When ordered Ga0.75Al0.25As (space group P3m1, No. 156) is calculated with LDA, the directionally averaged hole effective mass (harmonic mean) is 0.129 m₀.